Simulation summary

At the GGA-PBEsol level, a Ge-on-Bi substitution in LaBiO2Te (space group I4mm, No. 107) (1 out of 5) shows a substitution energy of 0.97 eV.

At the r²SCAN level, the neutral N interstitial in intermetallic SrPd12 (space group Immm, No. 71) (26-atom supercell) shows a largest displacement of a host atom of 0.082 Å.

According to HSE, a neutral P antisite on the Ga site (site 1 of 5) in Ga5AlN2P4 (space group Cm, No. 8) (36-atom supercell) (remark: doubtful: the cell's symmetry or starting geometry may have kept it from a lower structure) has a calculated widest DOS gap near the Fermi level E_F of 1.050 eV and a calculated gap between the highest occupied and lowest unoccupied levels of 0.000 eV.

According to HSE, a (100)-oriented surface of cobalt nickel indium antimonide CoNiInSb (space group P2_1, No. 4) (19.4 Å thick layer) has a calculated band gap of 0.00 eV.

At the HSE06+D3 level, a nanosheet of rhombohedral As2Te3 (thickness 1 layer) shows a calculated band gap of 0.92 eV. When bulk As2Te3 (C2/m) is measured, the band gap is 1.0 eV (298 K).

According to HSE, the neutral Ge self-interstitial in Sn7Ge4Si (space group P3m1, No. 156) (36-atom supercell) has a DOS near E_F (about ±0.4 eV) of 0.165 states/eV per atom.

At the HSE level, the neutral O vacancy (6-fold site) in magnesium copper oxide MgCuO2 (space group Cmme, No. 67) (32-atom host supercell, chemical potentials taken from the elemental phases) (remark: doubtful: it includes the strain energy of another functional's geometry) shows a formation energy E_f of 3.09 eV.

According to GGA-PBEsol, the (010) surface of Y4Co4Ga (space group C2/m) (8.0 Å film) has a mean nearest-neighbor separation of 2.446 Å, a slab thickness between the outermost nuclei of 6.132 Å and a minimum interatomic distance of 2.221 Å.